[PBEsol] TiTa3Nb2N6 (space group No. 6), neutral Ta vacancy (site 3 of 3), 24 atoms/cell: average nearest-neighbor outward relaxation at the defect site = 0.073 Å, displacement d_max of the most displaced host atom = 0.087 Å
[r2SCAN] Sc4InN5 (space group R-3m), neutral N vacancy (site 1 of 3), 30-atom cell: average nearest-neighbor outward relaxation at the defect site = 0.097 Å, displacement d_max of the most displaced host atom = 0.099 Å
[PBEsol] TiNb2TaSi4 (space group No. 25), neutral Ti vacancy, 32 atoms/cell: average nearest-neighbor outward relaxation at the defect site = -0.084 Å, displacement d_max of the most displaced host atom = 0.166 Å
[PBE] RuNiAl2 (space group No. 123), neutral Ru on the Ni site, 32 atoms/cell: average nearest-neighbor outward relaxation at the defect site = 0.007 Å, displacement d_max of the most displaced host atom = 0.080 Å
[PBE] LiCuO (space group No. 12), neutral Cu vacancy (5-fold site), 24 atoms/cell: average nearest-neighbor outward relaxation at the defect site = 0.777 Å, displacement d_max of the most displaced host atom = 1.237 Å
[PBE] ordered LiCl0.75Br0.25 (space group No. 166), neutral Li vacancy (next to 6 Cl), 32 atoms/cell: average nearest-neighbor outward relaxation at the defect site = 0.068 Å, displacement d_max of the most displaced host atom = 0.327 Å
[LDA] Hg8S3Se3Te2 (space group No. 156), neutral Hg vacancy (site 8 of 8), 48 atoms/cell: average nearest-neighbor outward relaxation at the defect site = -0.137 Å, displacement d_max of the most displaced host atom = 0.482 Å
[PBEsol] Pt2Ni2GeSi3 (space group No. 6), neutral Pt vacancy (site 2 of 2), 32 atoms/cell: average nearest-neighbor outward relaxation at the defect site = -0.067 Å, displacement d_max of the most displaced host atom = 0.207 Å
[PBEsol] Na6TlBi (space group No. 166), neutral Tl vacancy, 32 atoms/cell: average nearest-neighbor outward relaxation at the defect site = 0.008 Å, displacement d_max of the most displaced host atom = 0.199 Å
[PBE] Mg3ZnO4 (space group P-42m), neutral Mg vacancy (site 2 of 2), under -1% of biaxial strain in the (001) plane, 32-atom cell: average nearest-neighbor outward relaxation at the defect site = 0.253 Å, displacement d_max of the most displaced host atom = 0.256 Å
[PBEsol] ordered W0.5Mo0.5O3 (space group No. 103), neutral Mo on the W site, 32 atoms/cell: average nearest-neighbor outward relaxation at the defect site = -0.009 Å, displacement d_max of the most displaced host atom = 0.015 Å
[PBE] SnPN3 (space group No. 38), neutral P vacancy, 30 atoms/cell: average nearest-neighbor outward relaxation at the defect site = 0.185 Å, displacement d_max of the most displaced host atom = 0.402 Å
[PBE] LaGdH6 (space group No. 166), neutral La on the Gd site, 32 atoms/cell: average nearest-neighbor outward relaxation at the defect site = 0.077 Å, displacement d_max of the most displaced host atom = 0.086 Å
[r2SCAN] Cu2TlTe2 (space group No. 139), neutral Tl on the Cu site, 25 atoms/cell: average nearest-neighbor outward relaxation at the defect site = 0.196 Å, displacement d_max of the most displaced host atom = 0.281 Å
[PBE] TiCo3Al2 (space group No. 51), neutral Co on the Al site (site 2 of 2), 24 atoms/cell: average nearest-neighbor outward relaxation at the defect site = -0.008 Å, displacement d_max of the most displaced host atom = 0.062 Å
[PBEsol] SiO2 (space group I-4), neutral Si vacancy, 36-atom cell: average nearest-neighbor outward relaxation at the defect site = -0.330 Å, displacement d_max of the most displaced host atom = 1.003 Å
[r2SCAN+D3(BJ)] Mo4SSe4Te3 (space group No. 156), neutral Se on the Te site (site 1 of 3), 48 atoms/cell: average nearest-neighbor outward relaxation at the defect site = -0.039 Å, displacement d_max of the most displaced host atom = 0.039 Å
[r2SCAN+D3(BJ)] MoTiSe2Te2 (space group No. 156), neutral Te on the Ti site, 24 atoms/cell: average nearest-neighbor outward relaxation at the defect site = 0.244 Å, displacement d_max of the most displaced host atom = 0.351 Å
[PBEsol] Cd2HgS3 (space group P3m1), neutral Hg-on-S antisite (site 1 of 6), 36-atom cell: average nearest-neighbor outward relaxation at the defect site = 0.116 Å, displacement d_max of the most displaced host atom = 1.335 Å
[PBE] Li6O2ClBr (space group No. 123), neutral O vacancy, 30 atoms/cell: average nearest-neighbor outward relaxation at the defect site = 0.093 Å, displacement d_max of the most displaced host atom = 0.115 Å
[r2SCAN] PbCdSeTe (space group No. 160), neutral Te on the Se site, 28 atoms/cell: average nearest-neighbor outward relaxation at the defect site = 0.102 Å, displacement d_max of the most displaced host atom = 0.112 Å
[LDA] Ag3Cu3Sn2 (space group No. 25), neutral Ag vacancy (site 2 of 2), -0.75% biaxial epitaxial strain on (100) (ordered-phase indexing), 32-atom simulation cell: average nearest-neighbor outward relaxation at the defect site = -0.067 Å, displacement d_max of the most displaced host atom = 0.282 Å
[r2SCAN] In4N2PAs (space group No. 121), neutral P on the As site, 32 atoms/cell: average nearest-neighbor outward relaxation at the defect site = -0.056 Å, displacement d_max of the most displaced host atom = 0.056 Å
[PBE] LaGd3O6 (space group Pm), neutral O vacancy (site 4 of 6), 30-atom cell (remark: doubtful: the result may have an error that comes from the set-up or the analysis): average nearest-neighbor outward relaxation at the defect site = 0.013 Å